We ran rev-vdW-DF2 on COOH adsorbed on Mo(110) with an Cl precoverage of 5.3 nm⁻² (surface cell area 1.12 nm²) and found that its shortest bond from adsorbate O to surface Mo is 2.12 Å, its shortest bond from adsorbate C to surface Mo is 2.15 Å, its longest O-C bond length within the adsorbate is 1.38 Å and its O-H bond length within the adsorbate is 0.98 Å.